Relaxed structures from a DFT study of V at the coincidence interface of Mo(110) with Ti-terminated TiN(111)

They can include metastable forms and reference structures, such as a clean host or a free molecule. Learned potentials proposed many of the starting structures, and made any amorphous part.

A periodic cell (Mo83N39Ti52V), relaxed in r2SCAN with the first 40 atoms held:
175
Lattice="7.2762 2.5725 0 -1.819 12.8626 0 1.4082 1.3979 23.1221" pbc="T T T"
N 3.259 3.461 18.85
N 6.189 3.461 18.849
N 0.016 13.747 18.849
N 1.681 6.017 18.855
N 4.643 6.024 18.851
N 7.595 6.029 18.851
N 3.031 8.578 18.867
N 5.992 8.583 18.862
N 7.358 11.148 18.868
N 1.496 11.155 18.86
N 4.421 11.15 18.865
N 2.935 13.741 18.851
N 5.852 13.734 18.855
Ti 1.846 2.611 20.042
Ti 4.768 2.605 20.049
Ti 3.209 5.189 20.025
Ti 6.176 5.189 20.032
Ti 1.546 7.737 20.031
Ti 4.521 7.745 20.024
Ti 7.502 7.755 20.022
Ti 2.92 10.304 20.05
Ti 5.861 10.306 20.041
Ti -0.001 10.304 20.053
Ti 1.472 12.885 20.053
Ti 4.369 12.88 20.054
Ti 5.852 15.462 20.052
Mo 3.229 3.897 22.427
Mo 5.931 3.897 22.409
Mo 2.426 6.517 22.389
Mo 5.132 6.501 22.402
Mo 7.82 6.482 22.423
Mo 1.534 9.121 22.399
Mo 4.26 9.118 22.399
Mo 6.982 9.105 22.392
Mo 0.562 11.66 22.371
Mo 3.323 11.675 22.378
Mo 6.073 11.687 22.39
Mo -0.437 14.193 22.389
Mo 2.311 14.204 22.375
Mo 5.072 14.217 22.37
Mo 0.953 1.242 1.496
Mo 0.056 3.821 1.526
Mo 2.775 3.819 1.52
Mo 5.5 3.818 1.507
Mo 1.894 6.394 1.51
Mo 4.614 6.394 1.523
Mo 0.979 8.974 1.475
Mo 3.713 8.971 1.482
Mo 6.444 8.968 1.495
Mo 0.05 11.542 1.47
Mo 2.784 11.546 1.467
Mo 5.519 11.547 1.469
Mo 1.864 14.106 1.486
Mo 4.594 14.11 1.477
Mo 1.877 2.532 3.729
Mo 4.601 2.532 3.725
Mo 0.968 5.108 3.728
Mo 3.698 5.105 3.731
Mo 6.428 5.104 3.732
Mo 0.059 7.684 3.712
Mo 2.785 7.683 3.717
Mo 5.513 7.682 3.722
Mo -0.849 10.257 3.704
Mo 1.88 10.256 3.703
Mo 4.608 10.257 3.707
Mo 0.963 12.827 3.709
Mo 3.694 12.827 3.704
Mo 5.509 15.398 3.716
Mo 0.967 8.973 5.937
Mo 3.699 8.97 5.941
Mo 6.427 8.968 5.947
Mo 5.512 11.546 5.935
Mo 2.777 11.551 5.945
Mo 4.61 14.114 5.948
Mo 0.98 1.243 5.97
Mo 0.055 3.82 5.963
Mo 2.786 3.82 5.967
Mo 5.516 3.82 5.966
Mo 1.878 6.395 5.954
Mo 4.604 6.395 5.958
Mo 0.063 11.55 5.951
Mo 1.878 14.106 5.965
Mo 0.043 7.688 8.147
Mo -0.832 10.271 8.147
Mo 1.881 10.271 8.136
Mo 4.6 10.261 8.137
Mo 1.889 2.519 8.193
Mo 4.612 2.525 8.19
Mo 0.956 5.102 8.186
Mo 3.691 5.1 8.192
Mo 6.427 5.099 8.196
Mo 2.766 7.686 8.162
Mo 5.497 7.681 8.177
V 0.984 12.831 8.17
Mo 3.701 12.835 8.158
Mo 5.542 15.403 8.181
Mo 0.135 11.593 10.342
Mo 2.807 11.584 10.344
Mo 1.035 1.262 10.399
Mo 2.773 3.81 10.405
Mo 5.538 3.826 10.409
Mo 1.81 6.356 10.38
Mo 4.544 6.36 10.387
Mo 7.291 6.369 10.398
Mo 6.36 8.935 10.383
Mo 0.922 8.967 10.386
Mo 3.638 8.95 10.389
Mo 5.499 11.558 10.371
Mo 1.955 14.139 10.386
Mo 4.695 14.152 10.379
Ti 1.81 2.6 12.726
Ti 4.706 2.595 12.725
Ti 0.346 5.177 12.732
Ti 3.275 5.178 12.726
Ti 6.186 5.175 12.725
Ti 4.674 7.749 12.741
Ti 0.039 10.295 12.745
Ti 1.422 12.876 12.73
Ti 4.36 12.869 12.742
Ti 5.785 15.453 12.726
Ti 1.706 7.745 12.75
Ti 3.02 10.297 12.753
Ti 6.005 10.306 12.756
N 3.257 1.737 13.926
N 1.776 4.328 13.916
N 4.698 4.322 13.92
N 7.615 4.315 13.924
N 0.227 6.902 13.911
N 3.181 6.906 13.909
N 6.122 6.905 13.912
N 1.573 9.463 13.922
N 4.539 9.469 13.917
N 0.01 12.021 13.926
N 2.945 12.023 13.926
N 5.894 12.029 13.927
N 4.359 14.594 13.928
Ti 3.224 3.462 15.126
Ti 6.15 3.458 15.125
Ti 1.703 6.044 15.131
Ti 4.64 6.043 15.129
Ti 7.572 6.039 15.127
Ti 0.139 8.606 15.136
Ti 3.089 8.612 15.135
Ti 6.037 8.616 15.133
Ti 1.514 11.169 15.128
Ti 4.462 11.173 15.133
Ti -0.019 13.743 15.123
Ti 2.911 13.74 15.123
Ti 5.848 13.74 15.126
N 1.793 2.598 16.383
N 4.72 2.596 16.386
N 3.199 5.17 16.381
N 6.137 5.17 16.381
N 1.63 7.741 16.389
N 4.582 7.741 16.385
N 7.531 7.742 16.382
N 0.067 10.312 16.396
N 3.008 10.312 16.395
N 5.956 10.313 16.394
N 1.477 12.884 16.392
N 4.408 12.884 16.395
N 5.827 15.458 16.39
Ti 1.748 4.311 17.647
Ti 3.122 6.874 17.641
Ti 6.075 6.879 17.642
Ti 1.563 9.438 17.648
Ti 4.503 9.437 17.645
Ti 7.449 9.441 17.643
Ti 5.904 12.012 17.649
Ti 4.693 4.314 17.651
Ti 7.632 4.314 17.653
Ti 0.048 12.021 17.652
Ti 2.974 12.016 17.651
Ti 1.47 14.603 17.654
Ti 4.398 14.598 17.653

A periodic cell (Mo83N39Ti52V), relaxed in r2SCAN with the first 40 atoms held:
175
Lattice="7.2762 2.5725 0 -1.819 12.8626 0 1.4082 1.3979 23.1221" pbc="T T T"
N 3.259 3.461 18.85
N 6.189 3.461 18.849
N 0.016 13.747 18.849
N 1.681 6.017 18.855
N 4.643 6.024 18.851
N 7.595 6.029 18.851
N 3.031 8.578 18.867
N 5.992 8.583 18.862
N 7.358 11.148 18.868
N 1.496 11.155 18.86
N 4.421 11.15 18.865
N 2.935 13.741 18.851
N 5.852 13.734 18.855
Ti 1.846 2.611 20.042
Ti 4.768 2.605 20.049
Ti 3.209 5.189 20.025
Ti 6.176 5.189 20.032
Ti 1.546 7.737 20.031
Ti 4.521 7.745 20.024
Ti 7.502 7.755 20.022
Ti 2.92 10.304 20.05
Ti 5.861 10.306 20.041
Ti -0.001 10.304 20.053
Ti 1.472 12.885 20.053
Ti 4.369 12.88 20.054
Ti 5.852 15.462 20.052
Mo 3.229 3.897 22.427
Mo 5.931 3.897 22.409
Mo 2.426 6.517 22.389
Mo 5.132 6.501 22.402
Mo 7.82 6.482 22.423
Mo 1.534 9.121 22.399
Mo 4.26 9.118 22.399
Mo 6.982 9.105 22.392
Mo 0.562 11.66 22.371
Mo 3.323 11.675 22.378
Mo 6.073 11.687 22.39
Mo -0.437 14.193 22.389
Mo 2.311 14.204 22.375
Mo 5.072 14.217 22.37
Mo 0.953 1.243 1.497
Mo 0.055 3.821 1.527
Mo 2.774 3.82 1.519
Mo 5.499 3.817 1.507
Mo 1.893 6.394 1.511
Mo 4.614 6.394 1.523
Mo 0.978 8.974 1.474
Mo 3.713 8.971 1.482
Mo 6.444 8.968 1.495
Mo 0.05 11.542 1.469
Mo 2.783 11.546 1.467
Mo 5.519 11.548 1.47
Mo 1.863 14.106 1.487
Mo 4.593 14.11 1.476
Mo 1.875 2.531 3.731
Mo 4.601 2.534 3.723
Mo 0.966 5.107 3.728
Mo 3.697 5.104 3.732
Mo 6.426 5.104 3.732
Mo 0.057 7.683 3.712
Mo 2.784 7.683 3.717
Mo 5.512 7.682 3.724
Mo -0.851 10.256 3.701
Mo 1.879 10.256 3.704
Mo 4.607 10.256 3.707
Mo 0.961 12.827 3.709
Mo 3.694 12.829 3.706
Mo 5.508 15.399 3.716
Mo 0.966 8.972 5.937
Mo 3.696 8.968 5.942
Mo 6.425 8.968 5.948
Mo 2.782 11.547 5.937
Mo 5.51 11.547 5.936
Mo 0.965 1.243 5.972
Mo 0.055 3.82 5.964
Mo 2.783 3.82 5.966
Mo 5.523 3.816 5.975
Mo 1.876 6.395 5.953
Mo 4.602 6.393 5.958
Mo 0.049 11.55 5.95
Mo 1.881 14.114 5.955
Mo 4.612 14.122 5.957
Mo 0.04 7.687 8.147
Mo -0.843 10.273 8.146
Mo 1.88 10.261 8.139
Mo 4.598 10.26 8.137
Mo 1.876 2.521 8.194
Mo 4.627 2.537 8.189
Mo 0.953 5.102 8.186
Mo 3.689 5.099 8.193
Mo 6.427 5.089 8.194
Mo 2.765 7.683 8.163
Mo 5.496 7.677 8.176
Mo 0.968 12.836 8.169
Mo 3.714 12.846 8.159
V 5.527 15.402 8.183
Mo 1.016 1.265 10.395
Mo 2.771 3.811 10.406
Mo 5.545 3.821 10.401
Mo 1.808 6.355 10.381
Mo 4.543 6.358 10.388
Mo 7.289 6.368 10.397
Mo 3.635 8.949 10.389
Mo 6.358 8.934 10.382
Mo 0.918 8.966 10.388
Mo 0.112 11.59 10.351
Mo 2.81 11.576 10.354
Mo 5.496 11.558 10.369
Mo 1.955 14.144 10.395
Mo 4.693 14.162 10.362
Ti 1.81 2.599 12.723
Ti 4.705 2.595 12.724
Ti 0.348 5.177 12.731
Ti 3.275 5.178 12.726
Ti 6.186 5.176 12.725
Ti 4.675 7.748 12.741
Ti 0.045 10.293 12.75
Ti 1.426 12.875 12.732
Ti 4.36 12.871 12.736
Ti 5.787 15.453 12.726
Ti 1.709 7.744 12.751
Ti 3.024 10.297 12.756
Ti 6.007 10.307 12.755
N 3.258 1.736 13.927
N 1.777 4.327 13.915
N 4.698 4.322 13.92
N 7.616 4.315 13.922
N 0.228 6.902 13.912
N 3.182 6.905 13.91
N 6.124 6.904 13.911
N 1.576 9.463 13.924
N 4.542 9.469 13.918
N 0.011 12.02 13.927
N 2.948 12.024 13.927
N 5.894 12.029 13.926
N 4.36 14.594 13.926
Ti 3.225 3.462 15.126
Ti 6.15 3.457 15.123
Ti 1.704 6.044 15.131
Ti 4.641 6.042 15.129
Ti 7.573 6.039 15.127
Ti 0.14 8.606 15.136
Ti 3.091 8.612 15.136
Ti 6.038 8.616 15.133
Ti 1.516 11.17 15.13
Ti 4.465 11.174 15.133
Ti -0.019 13.743 15.123
Ti 2.913 13.74 15.123
Ti 5.849 13.74 15.125
N 1.793 2.598 16.383
N 4.721 2.597 16.386
N 3.199 5.169 16.381
N 6.137 5.17 16.381
N 1.631 7.741 16.39
N 4.582 7.741 16.385
N 7.531 7.741 16.382
N 0.067 10.312 16.396
N 3.01 10.312 16.396
N 5.957 10.313 16.394
N 1.478 12.884 16.393
N 4.408 12.884 16.395
N 5.828 15.458 16.389
Ti 1.748 4.311 17.647
Ti 3.123 6.874 17.641
Ti 6.075 6.879 17.643
Ti 1.563 9.437 17.648
Ti 4.503 9.437 17.646
Ti 7.449 9.441 17.643
Ti 5.905 12.012 17.649
Ti 4.693 4.314 17.65
Ti 7.632 4.314 17.653
Ti 0.048 12.021 17.652
Ti 2.975 12.016 17.651
Ti 1.47 14.602 17.654
Ti 4.398 14.598 17.653

A periodic cell (Mo83N39Ti52V), relaxed in r2SCAN with the first 40 atoms held:
175
Lattice="7.2762 2.5725 0 -1.819 12.8626 0 1.4082 1.3979 23.1221" pbc="T T T"
N 3.259 3.461 18.85
N 6.189 3.461 18.849
N 0.016 13.747 18.849
N 1.681 6.017 18.855
N 4.643 6.024 18.851
N 7.595 6.029 18.851
N 3.031 8.578 18.867
N 5.992 8.583 18.862
N 7.358 11.148 18.868
N 1.496 11.155 18.86
N 4.421 11.15 18.865
N 2.935 13.741 18.851
N 5.852 13.734 18.855
Ti 1.846 2.611 20.042
Ti 4.768 2.605 20.049
Ti 3.209 5.189 20.025
Ti 6.176 5.189 20.032
Ti 1.546 7.737 20.031
Ti 4.521 7.745 20.024
Ti 7.502 7.755 20.022
Ti 2.92 10.304 20.05
Ti 5.861 10.306 20.041
Ti -0.001 10.304 20.053
Ti 1.472 12.885 20.053
Ti 4.369 12.88 20.054
Ti 5.852 15.462 20.052
Mo 3.229 3.897 22.427
Mo 5.931 3.897 22.409
Mo 2.426 6.517 22.389
Mo 5.132 6.501 22.402
Mo 7.82 6.482 22.423
Mo 1.534 9.121 22.399
Mo 4.26 9.118 22.399
Mo 6.982 9.105 22.392
Mo 0.562 11.66 22.371
Mo 3.323 11.675 22.378
Mo 6.073 11.687 22.39
Mo -0.437 14.193 22.389
Mo 2.311 14.204 22.375
Mo 5.072 14.217 22.37
Mo 0.952 1.243 1.498
Mo 0.055 3.822 1.526
Mo 2.773 3.82 1.519
Mo 5.499 3.818 1.508
Mo 1.893 6.394 1.51
Mo 4.613 6.394 1.524
Mo 0.978 8.974 1.474
Mo 3.712 8.971 1.482
Mo 6.443 8.968 1.495
Mo 0.049 11.542 1.469
Mo 2.783 11.547 1.468
Mo 5.519 11.547 1.469
Mo 1.863 14.106 1.486
Mo 4.593 14.11 1.475
Mo 1.876 2.534 3.728
Mo 4.6 2.535 3.723
Mo 0.966 5.107 3.729
Mo 3.697 5.106 3.732
Mo 6.424 5.103 3.735
Mo 0.058 7.683 3.711
Mo 2.784 7.682 3.718
Mo 5.512 7.681 3.724
Mo -0.852 10.257 3.702
Mo 1.878 10.256 3.703
Mo 4.607 10.256 3.707
Mo 0.962 12.83 3.711
Mo 3.693 12.829 3.703
Mo 5.507 15.399 3.716
Mo 0.965 8.97 5.938
Mo 3.696 8.969 5.942
Mo 6.425 8.968 5.947
Mo 0.056 11.547 5.942
Mo 2.781 11.548 5.937
Mo 5.511 11.546 5.935
Mo 0.968 1.251 5.961
Mo 0.053 3.82 5.963
Mo 2.791 3.816 5.975
Mo 5.508 3.816 5.976
Mo 1.875 6.393 5.953
Mo 4.602 6.392 5.959
Mo 1.884 14.121 5.964
Mo 4.599 14.122 5.956
Mo 0.041 7.684 8.148
Mo -0.842 10.264 8.149
Mo 1.879 10.261 8.138
Mo 4.597 10.26 8.137
Mo 1.892 2.534 8.193
V 4.613 2.537 8.192
Mo 0.952 5.101 8.187
Mo 3.69 5.09 8.191
Mo 6.416 5.092 8.194
Mo 2.766 7.68 8.162
Mo 5.495 7.678 8.176
Mo 0.984 12.849 8.169
Mo 3.705 12.849 8.159
Mo 5.513 15.407 8.18
Mo 1.018 1.27 10.404
Mo 2.779 3.806 10.398
Mo 5.528 3.823 10.396
Mo 1.809 6.354 10.382
Mo 4.542 6.357 10.386
Mo 7.288 6.369 10.397
Mo 3.635 8.949 10.388
Mo 6.358 8.934 10.383
Mo 0.918 8.966 10.388
Mo 0.119 11.584 10.36
Mo 2.811 11.577 10.352
Mo 5.495 11.557 10.371
Mo 1.956 14.153 10.379
Mo 4.675 14.16 10.371
Ti 1.809 2.599 12.724
Ti 4.706 2.594 12.724
Ti 0.347 5.177 12.732
Ti 3.274 5.178 12.726
Ti 6.186 5.174 12.722
Ti 4.676 7.748 12.74
Ti 1.424 12.876 12.728
Ti 4.361 12.868 12.741
Ti 5.788 15.452 12.727
Ti 1.708 7.744 12.752
Ti 0.045 10.293 12.752
Ti 3.023 10.297 12.755
Ti 6.007 10.306 12.757
N 3.258 1.736 13.925
N 1.777 4.327 13.915
N 4.698 4.321 13.917
N 7.616 4.315 13.923
N 0.228 6.902 13.912
N 3.182 6.904 13.909
N 6.123 6.903 13.911
N 1.577 9.462 13.925
N 4.541 9.468 13.918
N 0.012 12.021 13.928
N 2.947 12.023 13.927
N 5.895 12.028 13.928
N 4.36 14.594 13.927
Ti 3.225 3.462 15.124
Ti 6.15 3.457 15.123
Ti 1.704 6.044 15.131
Ti 4.641 6.042 15.128
Ti 7.573 6.038 15.127
Ti 0.139 8.605 15.137
Ti 3.091 8.611 15.136
Ti 6.038 8.615 15.133
Ti 1.516 11.17 15.13
Ti 4.464 11.173 15.134
Ti -0.018 13.743 15.123
Ti 2.912 13.74 15.123
Ti 5.849 13.74 15.126
N 1.793 2.598 16.383
N 4.721 2.597 16.386
N 3.199 5.169 16.38
N 6.137 5.17 16.381
N 1.631 7.74 16.39
N 4.582 7.74 16.385
N 7.531 7.741 16.382
N 0.067 10.312 16.397
N 3.009 10.312 16.396
N 5.957 10.312 16.394
N 1.478 12.884 16.393
N 4.408 12.884 16.395
N 5.828 15.458 16.39
Ti 1.748 4.311 17.647
Ti 3.123 6.874 17.641
Ti 6.075 6.879 17.642
Ti 1.563 9.438 17.648
Ti 4.503 9.437 17.645
Ti 7.449 9.44 17.643
Ti 5.904 12.012 17.65
Ti 4.693 4.313 17.65
Ti 7.632 4.314 17.653
Ti 0.048 12.021 17.652
Ti 2.975 12.016 17.651
Ti 1.47 14.603 17.654
Ti 4.398 14.598 17.653

A periodic cell (Mo83N39Ti52V), relaxed in r2SCAN with the first 40 atoms held:
175
Lattice="7.2762 2.5725 0 -1.819 12.8626 0 1.4082 1.3979 23.1221" pbc="T T T"
N 3.259 3.461 18.85
N 6.189 3.461 18.849
N 0.016 13.747 18.849
N 1.681 6.017 18.855
N 4.643 6.024 18.851
N 7.595 6.029 18.851
N 3.031 8.578 18.867
N 5.992 8.583 18.862
N 7.358 11.148 18.868
N 1.496 11.155 18.86
N 4.421 11.15 18.865
N 2.935 13.741 18.851
N 5.852 13.734 18.855
Ti 1.846 2.611 20.042
Ti 4.768 2.605 20.049
Ti 3.209 5.189 20.025
Ti 6.176 5.189 20.032
Ti 1.546 7.737 20.031
Ti 4.521 7.745 20.024
Ti 7.502 7.755 20.022
Ti 2.92 10.304 20.05
Ti 5.861 10.306 20.041
Ti -0.001 10.304 20.053
Ti 1.472 12.885 20.053
Ti 4.369 12.88 20.054
Ti 5.852 15.462 20.052
Mo 3.229 3.897 22.427
Mo 5.931 3.897 22.409
Mo 2.426 6.517 22.389
Mo 5.132 6.501 22.402
Mo 7.82 6.482 22.423
Mo 1.534 9.121 22.399
Mo 4.26 9.118 22.399
Mo 6.982 9.105 22.392
Mo 0.562 11.66 22.371
Mo 3.323 11.675 22.378
Mo 6.073 11.687 22.39
Mo -0.437 14.193 22.389
Mo 2.311 14.204 22.375
Mo 5.072 14.217 22.37
Mo 0.955 1.243 1.496
Mo 0.057 3.822 1.526
Mo 2.776 3.82 1.519
Mo 5.502 3.817 1.508
Mo 1.895 6.395 1.51
Mo 4.615 6.395 1.523
Mo 0.98 8.974 1.474
Mo 3.714 8.972 1.483
Mo 6.445 8.969 1.495
Mo 0.051 11.542 1.471
Mo 2.785 11.546 1.468
Mo 5.521 11.548 1.469
Mo 1.865 14.106 1.486
Mo 4.595 14.11 1.476
Mo 1.88 2.532 3.728
Mo 4.604 2.534 3.723
Mo 0.97 5.109 3.727
Mo 3.701 5.107 3.731
Mo 6.43 5.105 3.731
Mo 0.061 7.685 3.712
Mo 2.787 7.685 3.717
Mo 5.515 7.683 3.723
Mo -0.848 10.255 3.702
Mo 1.883 10.258 3.706
Mo 4.611 10.257 3.707
Mo 0.965 12.827 3.709
Mo 3.697 12.827 3.704
Mo 5.51 15.396 3.719
Mo 0.97 8.973 5.937
Mo 3.701 8.972 5.941
Mo 6.431 8.97 5.946
Mo 0.062 11.544 5.942
Mo 2.792 11.552 5.946
Mo 5.509 11.551 5.944
Mo 0.976 1.248 5.962
Mo 0.059 3.824 5.963
Mo 2.788 3.822 5.966
Mo 5.521 3.821 5.966
Mo 1.881 6.396 5.953
Mo 4.607 6.396 5.959
Mo 1.895 14.107 5.963
Mo 4.609 14.108 5.959
Mo 0.047 7.689 8.146
Mo -0.842 10.261 8.146
Mo 1.893 10.27 8.137
Mo 4.603 10.272 8.135
Mo 1.89 2.53 8.196
Mo 4.627 2.524 8.188
Mo 0.958 5.106 8.186
Mo 3.695 5.101 8.192
Mo 6.431 5.101 8.195
Mo 2.771 7.688 8.161
Mo 5.5 7.685 8.175
Mo 1.001 12.834 8.171
V 3.72 12.832 8.156
Mo 5.53 15.393 8.182
Mo 2.835 11.587 10.337
Mo 1.03 1.267 10.407
Mo 2.777 3.811 10.407
Mo 5.542 3.826 10.409
Mo 1.814 6.358 10.38
Mo 4.547 6.361 10.386
Mo 7.293 6.371 10.398
Mo 6.364 8.939 10.383
Mo 0.927 8.97 10.388
Mo 3.644 8.953 10.388
Mo 0.138 11.583 10.361
Mo 5.498 11.569 10.357
Mo 1.975 14.137 10.39
Mo 4.697 14.148 10.37
Ti 1.81 2.599 12.725
Ti 4.706 2.596 12.726
Ti 0.345 5.178 12.732
Ti 3.274 5.178 12.727
Ti 6.186 5.175 12.725
Ti 4.671 7.749 12.741
Ti 1.421 12.876 12.73
Ti 4.354 12.871 12.738
Ti 5.787 15.453 12.726
Ti 1.704 7.744 12.751
Ti 0.039 10.293 12.752
Ti 3.013 10.298 12.75
Ti 6.001 10.306 12.753
N 3.256 1.737 13.927
N 1.775 4.329 13.916
N 4.697 4.322 13.92
N 7.615 4.316 13.925
N 0.224 6.903 13.91
N 3.179 6.906 13.909
N 6.121 6.905 13.911
N 1.572 9.462 13.925
N 4.535 9.47 13.916
N 0.008 12.02 13.929
N 2.943 12.023 13.925
N 5.89 12.028 13.926
N 4.358 14.595 13.927
Ti 3.223 3.463 15.126
Ti 6.149 3.458 15.125
Ti 1.701 6.045 15.131
Ti 4.639 6.043 15.129
Ti 7.571 6.04 15.127
Ti 0.136 8.605 15.136
Ti 3.088 8.612 15.135
Ti 6.035 8.616 15.132
Ti 1.513 11.17 15.129
Ti 4.46 11.173 15.131
Ti -0.02 13.743 15.124
Ti 2.91 13.74 15.123
Ti 5.845 13.739 15.126
N 1.792 2.598 16.383
N 4.72 2.597 16.387
N 3.198 5.17 16.381
N 6.136 5.171 16.381
N 1.629 7.741 16.39
N 4.581 7.741 16.385
N 7.53 7.742 16.382
N 0.066 10.312 16.396
N 3.008 10.312 16.396
N 5.954 10.313 16.393
N 1.477 12.884 16.393
N 4.406 12.883 16.395
N 5.826 15.458 16.39
Ti 1.748 4.311 17.647
Ti 3.122 6.874 17.641
Ti 6.074 6.879 17.642
Ti 1.563 9.437 17.648
Ti 4.503 9.437 17.645
Ti 7.448 9.441 17.643
Ti 5.904 12.012 17.649
Ti 4.693 4.314 17.651
Ti 7.632 4.314 17.653
Ti 0.047 12.02 17.652
Ti 2.974 12.016 17.65
Ti 1.47 14.603 17.654
Ti 4.397 14.598 17.653

A periodic cell (Mo83N39Ti52V), relaxed in r2SCAN with the first 40 atoms held:
175
Lattice="7.2762 2.5725 0 -1.819 12.8626 0 1.4082 1.3979 23.1221" pbc="T T T"
N 3.259 3.461 18.85
N 6.189 3.461 18.849
N 0.016 13.747 18.849
N 1.681 6.017 18.855
N 4.643 6.024 18.851
N 7.595 6.029 18.851
N 3.031 8.578 18.867
N 5.992 8.583 18.862
N 7.358 11.148 18.868
N 1.496 11.155 18.86
N 4.421 11.15 18.865
N 2.935 13.741 18.851
N 5.852 13.734 18.855
Ti 1.846 2.611 20.042
Ti 4.768 2.605 20.049
Ti 3.209 5.189 20.025
Ti 6.176 5.189 20.032
Ti 1.546 7.737 20.031
Ti 4.521 7.745 20.024
Ti 7.502 7.755 20.022
Ti 2.92 10.304 20.05
Ti 5.861 10.306 20.041
Ti -0.001 10.304 20.053
Ti 1.472 12.885 20.053
Ti 4.369 12.88 20.054
Ti 5.852 15.462 20.052
Mo 3.229 3.897 22.427
Mo 5.931 3.897 22.409
Mo 2.426 6.517 22.389
Mo 5.132 6.501 22.402
Mo 7.82 6.482 22.423
Mo 1.534 9.121 22.399
Mo 4.26 9.118 22.399
Mo 6.982 9.105 22.392
Mo 0.562 11.66 22.371
Mo 3.323 11.675 22.378
Mo 6.073 11.687 22.39
Mo -0.437 14.193 22.389
Mo 2.311 14.204 22.375
Mo 5.072 14.217 22.37
Mo 0.952 1.243 1.497
Mo 0.055 3.822 1.526
Mo 2.774 3.821 1.52
Mo 5.499 3.818 1.509
Mo 1.893 6.394 1.511
Mo 4.614 6.395 1.523
Mo 0.979 8.974 1.474
Mo 3.713 8.971 1.483
Mo 6.444 8.969 1.495
Mo 0.049 11.543 1.47
Mo 2.783 11.546 1.466
Mo 5.519 11.548 1.469
Mo 1.863 14.107 1.485
Mo 4.593 14.11 1.475
Mo 1.877 2.535 3.729
Mo 4.601 2.536 3.723
Mo 0.967 5.108 3.729
Mo 3.696 5.105 3.734
Mo 6.426 5.106 3.732
Mo 0.058 7.683 3.712
Mo 2.785 7.683 3.718
Mo 5.513 7.681 3.724
Mo -0.851 10.257 3.701
Mo 1.879 10.256 3.702
Mo 4.608 10.256 3.706
Mo 0.962 12.829 3.709
Mo 3.693 12.83 3.704
Mo 5.509 15.402 3.718
Mo 0.966 8.971 5.938
Mo 3.697 8.969 5.942
Mo 6.426 8.967 5.947
Mo 0.057 11.548 5.942
Mo 2.783 11.548 5.936
Mo 5.511 11.546 5.936
Mo 4.609 14.119 5.948
Mo 0.974 1.259 5.971
Mo 0.062 3.817 5.972
Mo 2.779 3.817 5.976
Mo 5.514 3.824 5.965
Mo 1.877 6.393 5.953
Mo 4.603 6.393 5.959
Mo 1.873 14.122 5.963
Mo 0.044 7.682 8.147
Mo -0.84 10.264 8.148
Mo 1.881 10.262 8.138
Mo 4.6 10.258 8.139
V 1.881 2.535 8.197
Mo 4.602 2.542 8.189
Mo 0.956 5.093 8.184
Mo 3.682 5.093 8.191
Mo 6.434 5.105 8.193
Mo 2.767 7.681 8.162
Mo 5.497 7.678 8.176
Mo 3.708 12.84 8.161
Mo 0.976 12.852 8.17
Mo 5.531 15.421 8.181
Mo 1.022 1.278 10.39
Mo 2.764 3.808 10.391
Mo 5.532 3.83 10.406
Mo 1.81 6.353 10.379
Mo 4.544 6.359 10.387
Mo 7.299 6.364 10.389
Mo 3.638 8.949 10.389
Mo 6.362 8.934 10.384
Mo 0.921 8.966 10.386
Mo 0.122 11.586 10.358
Mo 2.813 11.576 10.355
Mo 5.499 11.557 10.371
Mo 1.942 14.153 10.39
Mo 4.686 14.155 10.379
Ti 1.81 2.598 12.723
Ti 4.707 2.594 12.725
Ti 0.347 5.178 12.73
Ti 3.275 5.177 12.722
Ti 6.185 5.176 12.723
Ti 1.708 7.743 12.75
Ti 4.674 7.748 12.741
Ti 1.424 12.873 12.732
Ti 4.36 12.869 12.742
Ti 5.787 15.452 12.724
Ti 0.043 10.293 12.751
Ti 3.022 10.297 12.756
Ti 6.005 10.306 12.757
N 3.258 1.736 13.926
N 1.777 4.327 13.912
N 4.698 4.321 13.918
N 7.616 4.315 13.921
N 0.228 6.901 13.911
N 3.182 6.904 13.908
N 6.123 6.904 13.91
N 1.576 9.461 13.925
N 4.54 9.468 13.918
N 0.01 12.02 13.928
N 2.946 12.023 13.928
N 5.894 12.028 13.928
N 4.36 14.594 13.928
Ti 3.224 3.462 15.124
Ti 6.15 3.457 15.123
Ti 1.704 6.043 15.13
Ti 4.641 6.042 15.128
Ti 7.573 6.038 15.125
Ti 0.14 8.605 15.137
Ti 3.09 8.611 15.136
Ti 6.038 8.615 15.133
Ti 1.515 11.169 15.13
Ti 4.463 11.173 15.134
Ti -0.019 13.743 15.123
Ti 2.912 13.74 15.124
Ti 5.849 13.74 15.126
N 1.793 2.598 16.383
N 4.721 2.597 16.386
N 3.199 5.169 16.38
N 6.137 5.17 16.381
N 1.631 7.74 16.39
N 4.582 7.74 16.385
N 7.531 7.741 16.381
N 0.067 10.311 16.397
N 3.009 10.312 16.396
N 5.956 10.312 16.394
N 1.478 12.884 16.393
N 4.408 12.883 16.396
N 5.827 15.458 16.39
Ti 1.748 4.311 17.646
Ti 4.693 4.313 17.65
Ti 3.122 6.873 17.641
Ti 6.075 6.879 17.642
Ti 1.563 9.437 17.648
Ti 4.503 9.437 17.645
Ti 7.449 9.44 17.643
Ti 5.904 12.012 17.65
Ti 7.632 4.314 17.653
Ti 0.048 12.021 17.652
Ti 2.975 12.016 17.651
Ti 1.47 14.602 17.654
Ti 4.398 14.598 17.653
